DFT results

## Ir5Ta4Hf (space group No. 123)
PBEsol results
min. optical phonon freq. at Γ (imag. as negative): 40.74 cm-1

## RhLaBN (space group No. 129), (0 0 1) face, 22.4 Å slab
PBEsol results
work function: 2.1 eV

## AlBa2SiP (space group No. 11), (0 1 0) face, 13.0 Å slab
PBEsol results
surface energy σ: 0.7 J/m^2

## BiLiF4 (space group No. 88), (1 0 1) face, 4.8 Å slab
PBEsol results
electron affinity χ: 2.2 eV